DFT results

r2SCAN predicts that interstitial H (charge -1) in amorphous InGaZnO4 of low density (4.75 g/cm³) (remark: not checked against measurements; a learned potential made the glass; without the cell's charged background, about 0.2 eV higher per unit of positive charge; with the core hole its sign may differ; some sites aren't minima in HSE06; some sites include a lasting rearrangement of the glass; most sites probably have a lower form) has an initial-state O 1s binding-energy shift (averaged over the O within 4 Å of the defect, relative to the same atoms without it, mean over 32 sites) of -0.19 eV, an initial-state O 1s binding-energy shift (averaged over the O within 4 Å of the defect, relative to the same atoms without it, lowest of 32 sites) of -0.49 eV and an initial-state O 1s binding-energy shift (averaged over the O within 4 Å of the defect, relative to the same atoms without it, highest of 32 sites) of 0.15 eV.

r2SCAN predicts that an O atom (bonded to 1 In and 2 Ga; 3.95 Å from the defect) at an O vacancy holding one H (charge -1; as H on metal; the missing O was bonded to 1 Ga and 3 Zn; nearest metals Zn at 1.7 Å, Zn at 1.8 Å, Zn at 2.3 Å, Ga at 2.8 Å and In at 3.5 Å) in amorphous In-Ga-Zn-O (In:Ga:Zn = 1:2:1) (remark: not checked against measurements; a learned potential made the glass; metals trap two of the electrons, and in HSE06 such forms are almost never as stable as charge +1; without the cell's charged background, about 0.2 eV higher per unit of positive charge; with the core hole its sign may differ) has an initial-state O 1s binding-energy shift (relative to its element's mean in the defect-free film) of -0.11 eV and an initial-state O 1s binding-energy shift (relative to the same atom without the defect) of -0.22 eV.

r2SCAN predicts that an O atom (bonded to 1 In, 1 Ga and 2 Zn; 3.01 Å from the defect) at an O vacancy holding one H (charge -1; as H on metal; the missing O was bonded to 3 In and 1 Zn; nearest metals Zn at 1.9 Å, In at 2.2 Å, In at 2.6 Å, In at 3.1 Å and Zn at 3.7 Å) in amorphous In-Ga-Zn oxide (In:Ga:Zn = 1:1:2) (remark: not checked against measurements; a learned potential made the glass; metals trap two of the electrons, and in HSE06 such forms are almost never as stable as charge +1; includes a lasting rearrangement of the glass; without the cell's charged background, about 0.2 eV higher per unit of positive charge; with the core hole its sign may differ) has an initial-state O 1s binding-energy shift (relative to its element's mean in the defect-free film) of 0.40 eV and an initial-state O 1s binding-energy shift (relative to the same atom without the defect) of -0.23 eV.

r2SCAN predicts that an O atom (bonded to 2 In, 1 Ga and 1 Zn; 2.87 Å from the defect) at an O vacancy (charge +2; the missing O was bonded to 2 In and 2 Zn; nearest metals Zn at 1.9 Å, In at 2.2 Å, In at 2.3 Å, Zn at 2.5 Å and In at 3.6 Å) in amorphous In-Ga-Zn oxide (In:Ga:Zn = 3:1:2) (remark: not checked against measurements; a learned potential made the glass; without the cell's charged background, about 0.2 eV higher per unit of positive charge; with the core hole its sign may differ) has an initial-state O 1s binding-energy shift (relative to its element's mean in the defect-free film) of 0.51 eV and an initial-state O 1s binding-energy shift (relative to the same atom without the defect) of -0.11 eV.

r2SCAN gives an O atom (bonded to 1 In, 2 Ga and 1 Zn; 3.47 Å from the defect) at interstitial H (charge -1; as a hydroxyl; nearest metals Ga at 2.4 Å, Ga at 2.5 Å, Ga at 2.5 Å, Ga at 2.7 Å and In at 3.3 Å) in amorphous In-Ga-Zn oxide (In:Ga:Zn = 1:3:2) (remark: not checked against measurements; a learned potential made the glass; it may ionize in a larger cell; metals trap two of the electrons, and in HSE06 such forms are almost never as stable as charge +1; without the cell's charged background, about 0.2 eV higher per unit of positive charge; with the core hole its sign may differ) an initial-state O 1s binding-energy shift (relative to its element's mean in the defect-free film) of 0.25 eV and an initial-state O 1s binding-energy shift (relative to the same atom without the defect) of 0.06 eV.

r2SCAN gives an O atom (bonded to 3 In; 3.42 Å from the defect) at an O vacancy holding one H (charge +1; as H on metal; the missing O was bonded to 4 In; nearest metals In at 2.2 Å, In at 2.2 Å, In at 2.5 Å, In at 3.1 Å and Zn at 3.4 Å) in amorphous In-Ga-Zn-O (In:Ga:Zn = 10:1:1) (remark: not checked against measurements; a learned potential made the glass; without the cell's charged background, about 0.2 eV higher per unit of positive charge; with the core hole its sign may differ) an initial-state O 1s binding-energy shift (relative to its element's mean in the defect-free film) of 0.20 eV and an initial-state O 1s binding-energy shift (relative to the same atom without the defect) of 0.18 eV.

r2SCAN predicts that an O atom (bonded to 3 Ga; 3.62 Å from the defect) at an O vacancy (charge 0; the missing O was bonded to 3 Ga; nearest metals Ga at 1.6 Å, Ga at 1.6 Å, Ga at 3.0 Å, Ga at 3.1 Å and Ga at 3.8 Å) in Ga2O3 in the amorphous phase (remark: not checked against measurements; a learned potential made the glass; with the core hole its sign may differ) has an initial-state O 1s binding-energy shift (relative to its element's mean in the defect-free film) of 0.10 eV and an initial-state O 1s binding-energy shift (relative to the same atom without the defect) of -0.08 eV.

r2SCAN predicts that an O atom (bonded to 1 In, 1 Ga and 1 Zn; 2.82 Å from the defect) at an O vacancy holding one H (charge -1; as H on metal; the missing O was bonded to 3 In; nearest metals In at 2.1 Å, In at 2.1 Å, In at 2.2 Å, Ga at 3.3 Å and In at 3.3 Å) in amorphous In-Ga-Zn-O (In:Ga:Zn = 2:1:2) (remark: not checked against measurements; a learned potential made the glass; metals trap two of the electrons, and in HSE06 such forms are almost never as stable as charge +1; without the cell's charged background, about 0.2 eV higher per unit of positive charge; with the core hole its sign may differ) has an initial-state O 1s binding-energy shift (relative to its element's mean in the defect-free film) of -0.07 eV and an initial-state O 1s binding-energy shift (relative to the same atom without the defect) of -0.48 eV.

r2SCAN predicts that an O atom (bonded to 3 In and 1 Ga; 3.82 Å from the defect) at an O vacancy (charge +2; the missing O was bonded to 3 In and 1 Zn; nearest metals In at 2.4 Å, In at 2.4 Å, In at 2.5 Å, Zn at 2.5 Å and Zn at 3.2 Å) in amorphous In-Ga-Zn-O (In:Ga:Zn = 4:1:1) (remark: not checked against measurements; a learned potential made the glass; without the cell's charged background, about 0.2 eV higher per unit of positive charge; with the core hole its sign may differ) has an initial-state O 1s binding-energy shift (relative to its element's mean in the defect-free film) of 0.56 eV and an initial-state O 1s binding-energy shift (relative to the same atom without the defect) of -0.03 eV.

r2SCAN gives an O atom (bonded to 2 In, 1 Ga and 1 Zn; 2.53 Å from the defect) at an O vacancy holding two H (charge +2; as one H on metal and a hydroxyl; the missing O was bonded to 1 In and 3 Zn; nearest metals In at 2.0 Å, Zn at 2.1 Å, Zn at 2.3 Å, Zn at 2.8 Å and Zn at 3.1 Å) in amorphous In-Ga-Zn-O (In:Ga:Zn = 3:1:1) (remark: not checked against measurements; a learned potential made the glass; without the cell's charged background, about 0.2 eV higher per unit of positive charge; with the core hole its sign may differ) an initial-state O 1s binding-energy shift (relative to its element's mean in the defect-free film) of 0.34 eV and an initial-state O 1s binding-energy shift (relative to the same atom without the defect) of -0.06 eV.

r2SCAN predicts that an O atom (neighbours In at 2.08 Å (which has 5 O), In at 2.18 Å (6 O), In at 2.20 Å (5 O)) in In2O3 in the amorphous phase (melt-quench model no. 1, without defects) (remark: not checked against measurements; a learned potential made the glass) has an initial-state O 1s binding-energy shift (relative to its element's mean in the defect-free film) of 0.02 eV.

r2SCAN predicts that an O atom (bonded to 4 In; 2.32 Å from the defect) at interstitial H (charge +1; as a hydroxyl; nearest metals Zn at 2.3 Å, Zn at 2.5 Å, In at 2.5 Å, In at 2.7 Å and In at 2.9 Å) in amorphous In-Ga-Zn-O (In:Ga:Zn = 5:1:6) (remark: not checked against measurements; a learned potential made the glass; without the cell's charged background, about 0.2 eV higher per unit of positive charge; with the core hole its sign may differ) has an initial-state O 1s binding-energy shift (relative to its element's mean in the defect-free film) of 0.14 eV and an initial-state O 1s binding-energy shift (relative to the same atom without the defect) of 0.06 eV.

r2SCAN predicts that an O atom (bonded to 1 In, 1 Ga and 2 Zn; 3.05 Å from the defect) at an O vacancy (charge 0; the missing O was bonded to 1 In, 1 Ga and 1 Zn; nearest metals Ga at 1.7 Å, In at 1.8 Å, Zn at 2.5 Å, Zn at 3.3 Å and Zn at 3.5 Å) in amorphous In-Ga-Zn-O (In:Ga:Zn = 1:3:6) (remark: not checked against measurements; a learned potential made the glass; with the core hole its sign may differ) has an initial-state O 1s binding-energy shift (relative to its element's mean in the defect-free film) of 0.15 eV and an initial-state O 1s binding-energy shift (relative to the same atom without the defect) of 0.14 eV.

r2SCAN predicts that an O atom (bonded to 3 In and 1 Ga; 2.97 Å from the defect) at interstitial H (charge -1; as H on metal; nearest metals Ga at 1.9 Å, In at 2.0 Å, Zn at 2.5 Å, In at 3.0 Å and In at 3.1 Å) in amorphous In-Ga-Zn oxide (In:Ga:Zn = 2:1:1) (remark: not checked against measurements; a learned potential made the glass; usually not the lowest form at this charge; without the cell's charged background, about 0.2 eV higher per unit of positive charge; with the core hole its sign may differ) has an initial-state O 1s binding-energy shift (relative to its element's mean in the defect-free film) of -0.23 eV and an initial-state O 1s binding-energy shift (relative to the same atom without the defect) of -0.04 eV.

r2SCAN predicts that an O atom (bonded to 2 Ga and 1 Zn; 3.61 Å from the defect) at interstitial H (charge +1; as a hydroxyl; nearest metals Ga at 2.4 Å, Ga at 2.6 Å, Zn at 2.6 Å, Zn at 2.6 Å and Zn at 2.6 Å) in amorphous GaZnO_x (Ga/Zn = 1/1) (remark: not checked against measurements; a learned potential made the glass; includes a lasting rearrangement of the glass; without the cell's charged background, about 0.2 eV higher per unit of positive charge; with the core hole its sign may differ) has an initial-state O 1s binding-energy shift (relative to its element's mean in the defect-free film) of 0.40 eV and an initial-state O 1s binding-energy shift (relative to the same atom without the defect) of 0.03 eV.

r2SCAN gives an O atom (of a hydroxyl; neighbours In at 2.17 Å (which has 5 O), In at 2.19 Å (6 O); H at 0.991 Å; 0.99 Å from the defect) at interstitial H (charge +1; as a hydroxyl; nearest metals In at 2.4 Å, In at 2.7 Å, In at 2.8 Å, In at 2.9 Å and In at 3.3 Å) in amorphous InZnO_x (In/Zn = 2/1) (remark: not checked against measurements; a learned potential made the glass; without the cell's charged background, about 0.2 eV higher per unit of positive charge; with the core hole its sign may differ) an initial-state O 1s binding-energy shift (relative to its element's mean in the defect-free film) of 0.19 eV and an initial-state O 1s binding-energy shift (relative to the same atom without the defect) of 0.85 eV.

r2SCAN gives an O atom (bonded to 3 Ga; 2.33 Å from the defect) at interstitial H (charge +1; as a hydroxyl; nearest metals Ga at 2.5 Å, Zn at 2.6 Å, Ga at 2.8 Å, Ga at 3.4 Å and Zn at 3.5 Å) in amorphous Ga-Zn oxide (Ga:Zn = 5:1) (remark: not checked against measurements; a learned potential made the glass; includes a lasting rearrangement of the glass; without the cell's charged background, about 0.2 eV higher per unit of positive charge; with the core hole its sign may differ) an initial-state O 1s binding-energy shift (relative to its element's mean in the defect-free film) of -0.19 eV and an initial-state O 1s binding-energy shift (relative to the same atom without the defect) of 0.15 eV.

r2SCAN predicts that an O atom (bonded to 2 In and 2 Zn; 4.00 Å from the defect) at interstitial H (charge -1; as H on metal; nearest metals In at 1.9 Å, In at 1.9 Å, In at 3.1 Å, Zn at 3.1 Å and Zn at 3.2 Å) in amorphous In-Zn oxide (In:Zn = 1:2) (remark: not checked against measurements; a learned potential made the glass; usually not the lowest form at this charge; without the cell's charged background, about 0.2 eV higher per unit of positive charge; with the core hole its sign may differ) has an initial-state O 1s binding-energy shift (relative to its element's mean in the defect-free film) of 0.08 eV and an initial-state O 1s binding-energy shift (relative to the same atom without the defect) of -0.28 eV.

r2SCAN predicts that an O atom (bonded to 2 Ga and 1 Zn; 3.70 Å from the defect) at interstitial H (charge +1; as a hydroxyl; nearest metals Zn at 2.3 Å, Ga at 2.4 Å, Zn at 2.6 Å, Zn at 2.8 Å and Ga at 3.1 Å) in amorphous Ga-Zn oxide (Ga:Zn = 2:1) (remark: not checked against measurements; a learned potential made the glass; without the cell's charged background, about 0.2 eV higher per unit of positive charge; with the core hole its sign may differ) has an initial-state O 1s binding-energy shift (relative to its element's mean in the defect-free film) of 0.33 eV and an initial-state O 1s binding-energy shift (relative to the same atom without the defect) of 0.13 eV.

r2SCAN predicts that an O atom (neighbours Zn at 1.94 Å (which has 4 O), Zn at 2.03 Å (4 O), In at 2.10 Å (6 O), Zn at 2.13 Å (4 O)) in amorphous In-Ga-Zn-O (In:Ga:Zn = 2:1:3) (melt-quench model no. 2, without defects) (remark: not checked against measurements; a learned potential made the glass) has an initial-state O 1s binding-energy shift (relative to its element's mean in the defect-free film) of 0.08 eV.

r2SCAN predicts that an O atom (bonded to 3 In and 1 Ga; to 2 In and 1 Ga without the defect; 3.63 Å from the defect) at interstitial H (charge +1; as a hydroxyl; nearest metals In at 2.5 Å, In at 2.7 Å, In at 2.7 Å, In at 2.9 Å and In at 3.0 Å) in amorphous InGaO_x (In/Ga = 3/1) (remark: not checked against measurements; a learned potential made the glass; includes a lasting rearrangement of the glass; without the cell's charged background, about 0.2 eV higher per unit of positive charge; with the core hole its sign may differ) has an initial-state O 1s binding-energy shift (relative to its element's mean in the defect-free film) of 0.55 eV and an initial-state O 1s binding-energy shift (relative to the same atom without the defect) of 0.90 eV.

r2SCAN gives an O atom (bonded to 1 Ga and 3 Zn; 3.56 Å from the defect) at interstitial H (charge -1; as H on metal; nearest metals Zn at 1.6 Å, Zn at 2.7 Å, Zn at 2.8 Å, Zn at 3.0 Å and Zn at 3.2 Å) in amorphous GaZnO_x (Ga/Zn = 1/5) (remark: not checked against measurements; a learned potential made the glass; usually not the lowest form at this charge; includes a lasting rearrangement of the glass; without the cell's charged background, about 0.2 eV higher per unit of positive charge; with the core hole its sign may differ) an initial-state O 1s binding-energy shift (relative to its element's mean in the defect-free film) of 0.30 eV and an initial-state O 1s binding-energy shift (relative to the same atom without the defect) of -0.15 eV.

r2SCAN gives an O atom (bonded to 1 Ga and 3 Zn; 2.43 Å from the defect) at an O vacancy holding one H (charge -1; as H on metal; the missing O was bonded to 1 In and 3 Zn; nearest metals Ga at 1.5 Å, In at 1.8 Å, Zn at 2.5 Å, Zn at 2.6 Å and Zn at 3.3 Å) in amorphous In-Ga-Zn oxide (In:Ga:Zn = 1:1:4) (remark: not checked against measurements; a learned potential made the glass; metals trap two of the electrons, and in HSE06 such forms are almost never as stable as charge +1; without the cell's charged background, about 0.2 eV higher per unit of positive charge; with the core hole its sign may differ) an initial-state O 1s binding-energy shift (relative to its element's mean in the defect-free film) of 0.50 eV and an initial-state O 1s binding-energy shift (relative to the same atom without the defect) of 0.07 eV.

r2SCAN gives an O atom (of a hydroxyl; neighbours In at 2.12 Å (which has 6 O), In at 2.25 Å (4 O), In at 2.43 Å (6 O); H at 0.969 Å; 0.97 Å from the defect) at interstitial H (charge -1; as a hydroxyl; nearest metals Ga at 2.7 Å, In at 2.7 Å, In at 2.8 Å, In at 2.9 Å and In at 3.1 Å) in amorphous In-Ga-Zn-O (In:Ga:Zn = 2:2:1) (remark: not checked against measurements; a learned potential made the glass; metals trap two of the electrons, and in HSE06 such forms are almost never as stable as charge +1; without the cell's charged background, about 0.2 eV higher per unit of positive charge; with the core hole its sign may differ) an initial-state O 1s binding-energy shift (relative to its element's mean in the defect-free film) of 0.20 eV and an initial-state O 1s binding-energy shift (relative to the same atom without the defect) of 0.63 eV.